DFT results

crystal & symmetry & system & method & remark & static dielectric constant \\
\hline
ordered CdSiP1.5Sb0.5 & C2 & - & r²SCAN & doubtful & 13 \\
silver thioaluminate & P63/mmc & - & GGA-PBEsol & - & 10 \\
BeZn4SeTe4 & Imm2 & +0.5% biaxial strain in the (100) plane & r²SCAN & - & 10 \\
Mg2HfO4 & C2/m & (100) biaxial strain, ε = -2.25% & r²SCAN & - & 12 \\